## SrPdF6 (R-3m), (11-20) surface, 10.9 Å film
r²SCAN+rVV10 results
E_surf: 0.38 J/m^2

## BaCu2Al (R-3m), (10-10) surface, 3.7 Å film
DFT (LDA) results
N(E) within ~0.2 eV of EF: 0.608 states/eV per atom

## InGa3TeSe3 (Cm), sheet, 2 layers
MACE-MPA-0+D3(BJ) (machine-learned potential) results
cleavage energy: 0.35 J/m^2

## rhombohedral Ga5Zn3 (#166)
DFT (LDA) results
average volume per atom: 16.1 Å³/atom

## Ta4FeP (P4/mcc), Pt substituting for Fe, 1 in 4
r²SCAN+rVV10 results
N(E) within ~0.4 eV of EF: 0.717 states/eV per atom

## Pt6Pd2B (Fm-3m)
DFT-PBEsol results
N(E) within ~0.4 eV of EF: 1.245 states/eV per atom

## AuAg12In2Sn (P4mm), neutral Ag vacancy (site 8 of 8), 32-atom cell
N12 results
N(E) within ~0.4 eV of EF: 0.312 states/eV per atom

## monoclinic Sc2S3 (#15), O_{i}^0, 30-atom supercell, Sc-rich conditions
mBEEF results
remark: doubtful: it includes the strain energy of another functional's geometry
formation energy: -0.93 eV